Calculated properties

AgCd3Zr3F20 (P63/m)
functional: r2SCAN
electron mass (along c): 0.37 m_e

F6MgO2V2 (C2)
functional: r²SCAN+U
electron mass (along b): 1.7 m_e
electron mass (at 2° from c): 18 m_e

Bi2O3 (P21/c)
functional: r2SCAN
electron mass (at 5° from the normal to the bc plane): 0.71 m_e
electron mass (at 5° from c): 1.9 m_e
electron mass (along b): 2.2 m_e

BaO9Si3Sr2 (P-1)
functional: r2SCAN
electron mass (at 18° from [110]): 0.43 m_e
electron mass (at 2° from [1−11]): 0.47 m_e
electron mass (at 9° from [1−1−1]): 0.48 m_e

K2LiNaS2 (Ibam)
functional: r2SCAN
electron mass (along b): 0.33 m_e
electron mass (along a): 0.35 m_e
electron mass (along c): 0.37 m_e

Ba4I4Si (C2/m)
functional: r²SCAN+rVV10
electron mass (along b): 0.32 m_e
electron mass (at 20° from a): 0.43 m_e
electron mass (at 20° from the normal to the ab plane): 1.2 m_e

Cl8InNpPb2 (P2/m)
functional: r²SCAN+rVV10
electron mass (along b): 1.7 m_e
electron mass (along c): 5.0 m_e
electron mass (along a): 14 m_e

ClCuIO2Sr2 (I4mm)
functional: r²SCAN+rVV10
electron mass (in the ab plane): 0.75 m_e

LiCaNb2O6F (I-4m2)
functional: r2SCAN
electron mass (in the ab plane): 0.39 m_e

BaGa2O4 (C2)
functional: r2SCAN
electron mass (at 22° from a): 0.39 m_e
electron mass (at 7° from [101]): 0.41 m_e
electron mass (along b): 0.46 m_e

La2N4Np (Pbam)
functional: r2SCAN
electron mass (along c): 0.84 m_e
electron mass (along a): 1.0 m_e
electron mass (along b): 8.5 m_e

Br8Ga2Mn (C2/m)
functional: r²SCAN+U+rVV10
electron mass (at 2° from the normal to the bc plane): 0.38 m_e
electron mass (along b): 0.55 m_e
electron mass (at 2° from c): 0.80 m_e

La2HAsO (I-4m2)
functional: r2SCAN
electron mass (in the ab plane): 0.62 m_e
electron mass (along c): 0.49 m_e

Co2Fe3O24P6W (R3)
functional: r²SCAN+U
electron mass (in the ab plane): 28 m_e
electron mass (along c): 17 m_e

C4H3N3 (Pc)
functional: r²SCAN+rVV10
electron mass (at 8° from [101]): 3.1 m_e
electron mass (along b): 4.4 m_e
electron mass (at 25° from [10−1]): 19 m_e

LuGaO3 (P63cm)
functional: r2SCAN
electron mass (in the ab plane): 0.37 m_e
electron mass (along c): 0.41 m_e